DFT results

We ran RPA@PBEsol on Hf₂MnIn (space group P4/mmm, #123) (remark: doubtful: it includes the strain energy of another functional's geometry) and found that its formation energy per atom is -0.20 eV/atom. When Cs₂NbI₆ (space group Fm3̄m, #225) (under biaxial strain of +1.2% in the (110) plane) is calculated with LDA (remark: doubtful: a missing or small moment may come from starting with too little spin, or none), the electronic DOS in a window of about ±0.2 eV centered on the Fermi energy is 1.109 states/eV per atom. We ran r²SCAN on Nb₄P₅ (space group I4/m, #87) (under biaxial strain of -1% in the (001) plane) and found that its electronic DOS in a window of about ±0.2 eV centered on the Fermi energy is 0.531 states/eV per atom. We ran r²SCAN on IrPt (space group I41/amd) and found that its cell volume per atom is 14.7 Å^3/atom. We ran GGA-PBEsol on Hf₃Si₃N₈ (space group C2, #5) (under biaxial strain of +0.5% in the (001) plane) and found that its strain energy Es is 0.561 meV atom⁻¹ and its average of the two in-plane principal stresses (tension taken as positive) is 1.703 GPa. We ran GGA-PBEsol on Y₂Co₄SiGe (space group Amm2, #38) (AFM stacking of FM (010) layers) and found that its net magnetic moment μ is 0.00 μB per atom. We ran PET-OMat-S (machine-learned potential) on Mn₂Fe₂PtNi₃ (space group I4mm, #107) and found that its Hill-averaged shear modulus GH is 66.73 GPa, its VRH Young's modulus is 172.4 GPa, its stiffness matrix element C11 is 178.0 GPa, its stiffness matrix element C12 is 82.47 GPa, its stiffness matrix element C13 is 140.1 GPa and its stiffness matrix element C33 is 239.8 GPa. We ran EAM (force field) on Cu₂Al₅ (space group I4/mmm, #139) (under biaxial strain of -2.25% in the (100) plane) and found that its cell volume per atom is 14.0 Å^3/atom. When GdCu₂O₄ (space group I4₁/a, #88) is calculated with PBEsol+SOC, the net magnetic moment μ is 1.11 μB per atom. When Na2TiN2 (space group P-3m1) (on the lattice of Cu2TiN2) is calculated with r²SCAN (remark: doubtful: the result may have an error that comes from the set-up or the analysis), the Hill-averaged shear modulus GH is 54.10 GPa, the VRH Young's modulus is 139.0 GPa, the stiffness matrix element C11 is 400.8 GPa, the stiffness matrix element C12 is 169.5 GPa, the stiffness matrix element C13 is 104.0 GPa and the stiffness matrix element C33 is 54.40 GPa. When V₆PdPt (space group Pm3̄, #200) is calculated with revTPSS, the electronic DOS in a window of about ±0.2 eV centered on the Fermi energy is 1.460 states/eV per atom. We ran vdW-DF2 on SnV2S5Te (space group P3m1) (+1% biaxial strain in the (0001) plane) and found that its cell volume per atom is 23.3 Å^3/atom. When ScInTe₃ (space group Cmc2₁, #36) is calculated with rev-vdW-DF2, the formation energy per atom is -0.73 eV/atom. When Pb₃SnHg₂Te₆ (space group Cmmm, #65) is calculated with HSE, the theoretical energy band gap is 0.00 eV. We ran HSE06+D3(BJ) on MgSbSe₃ (space group R3̄, #148) and found that its theoretical energy band gap is 1.77 eV. When Mg3Y4Ag (space group P4/mmm) (-0.5% biaxial strain in the (110) plane) is calculated with r²SCAN, the ε⊥ (normal to the (110) plane) is 0.268 %. When Co₆IrGe₄ (space group P3m1, #156) is calculated with HSE12 (remark: doubtful: the cell isn't fully relaxed), the electronic DOS in a window of about ±0.4 eV centered on the Fermi energy is 0.246 states/eV per atom, the electron spin polarization in an energy window around EF is -14.63 % and the maximum site-projected spin moment is 2.376 Bohr magnetons. When ScO2 (space group C2/m) (-2.4% biaxial strain in the (001) plane) is calculated with HSE12, the theoretical minimum vertical band gap is 5.920 eV, the strain energy Es is 13.53 meV atom⁻¹ and the average of the two in-plane principal stresses (tension taken as positive) is -8.982 GPa. We ran HSE on high-temperature tetragonal NbPO₅ and found that its theoretical minimum vertical band gap is 5.289 eV. When TiNi₂Si₆ (space group Immm, #71) (under biaxial strain of +2% in the (010) plane) is calculated with MACE-MPA-0 (machine-learned potential), the cell volume per atom is 14.4 Å^3/atom. When In₃GaAs₃P (space group P4/mmm, #123) (under biaxial strain of +2.4% in the (001) plane) is calculated with mTASK, the electronic DOS in a window of about ±0.2 eV centered on the Fermi energy is 0.500 states/eV per atom. We ran LDA on CuIn2Bi (space group R3m) (+2.4% biaxial strain in the (0001) plane) and found that its electronic DOS in a window of about ±0.2 eV centered on the Fermi energy is 0.427 states/eV per atom and its mean Fermi speed is 9.154 10⁵ m/s. We ran vdW-DF-cx on Cr₃Fe (space group P6₃/mmc, #194) and found that its electronic DOS in a window of about ±0.2 eV centered on the Fermi energy is 1.935 states/eV per atom. When CrFe₂Co (space group I4̄m2, #119) (fixed CrFe₂Rh cell) is calculated with optB86b-vdW (remark: doubtful), the net magnetic moment μ is 0.82 μB per atom. When C₁₆H₂₂N₂O₄S (space group P1, #1) (at 4 GPa) is calculated with HISS, the theoretical energy band gap is 2.12 eV. We ran PBEsol+DMFT on FeSn₂ (space group Fmmm, #69) and found that its theoretical energy band gap is 0.00 eV. We ran AFQMC on SnSe (space group P2₁/m, #11) and found that its cohesive energy per atom is 3.478 eV/atom. When SnSe (Pnma) is measured, the cohesive energy is 619 kJ/mol, or 3.21 eV per atom (heats of formation). When C7H7Cl2CuN7 (space group P-1) is calculated with rVV10, the maximum site-projected spin moment is 0.531 Bohr magnetons. When TaPt₃Se₈ (space group C2/m, #12) (uniaxially strained by +1.6% along [001], zero transverse strain) is calculated with r²SCAN, the theoretical energy band gap is 0.00 eV. We ran r²SCAN+D3(BJ) on C₁₄H₁₀As₄ (space group P1̄, #2) and found that its formation energy per atom is 0.11 eV/atom. We ran r²SCAN on Co₂PdFe₄ (space group I4mm, #107) (under biaxial strain of +1.6% in the (110) plane) and found that its electronic DOS in a window of about ±0.2 eV centered on the Fermi energy is 0.498 states/eV per atom, its electron spin polarization in an energy window around EF is -50.08 %, its maximum site-projected spin moment is 3.142 Bohr magnetons, its strain energy Es is 5.602 meV atom⁻¹ and its average of the two in-plane principal stresses (tension taken as positive) is 4.557 GPa. When a 2D slab of HfZrTaS₆ (biaxial in-plane strain ε = -1.2%) is calculated with AM05, the electronic DOS in a window of about ±0.2 eV centered on the Fermi energy is 0.290 states/eV per atom, the strain energy Es is 3.357 meV atom⁻¹ and the average in-plane stress (tensile positive) is -1.329 N/m.